{"compound": "MgTa2S4", "space_group": "P-3m1, trigonal", "method": "r2SCAN+rVV10 with the gap of HSE06, with independent particles", "365 nm k value of the film": 1.28, "film refractive index at 365 nm": 3.40}